Calculated properties

Crystal; Space group; Case; Theory; Remark; ΔE_sub [eV]
Sc6ZrS8; Fm-3m, cubic; Cl-for-S substitution (Cl(S)) (6-fold site), site fraction 1/32; PBEsol; doubtful; 1.20
Nb4MoCN4; P3m1, trigonal; Ta-for-Nb substitution (Ta(Nb)) (site 2 of 4), site fraction 1/16; r2SCAN; -; -0.02
RuAl2; I4/mmm, tetragonal; Re-for-Al substitution (Re(Al)), site fraction 1/18; mBEEF; -; 2.35
Ga2SnBi2; I4/mmm, tetragonal; Ag-for-Bi substitution (Ag(Bi)), site fraction 1/10; LDA; -; 0.16
rock-salt GaTe; Fm-3m; Sb substituting for Ga, 1 in 16; r²SCAN+SOC; doubtful; 0.56
RhNi2Zn3; P4/mmm, tetragonal; Pt-for-Ni substitution (Pt(Ni)), site fraction 1/8; r2SCAN; -; -0.70
Ca2SnO4; Pbam, orthorhombic; H-for-O substitution (H(O)) (5-fold site), site fraction 1/32; SevenNet-0+D3(BJ) (machine-learned potential); -; 4.34
Ti3NSe; Cmcm; S substituting for Se, 1 in 6; PET-OMat-S (machine-learned potential); -; -0.68